ordered GaAs0.5Sb0.5 (space group #31) | HSE | computed widest gap near the Fermi level 0.656 eV | computed gap between filled and empty levels 0.656 eV; vs observed: GaAs0.5Sb0.5 (alloy, F-43m): band gap 0.81 eV